Simulation summary

[PBEsol+U] URe3O12 (space group Im-3m) (remark: doubtful: it includes the strain energy of another functional's geometry): mixing energy relative to UO3 and ReO3 in the Pm-3m structure = 135.0 meV per atom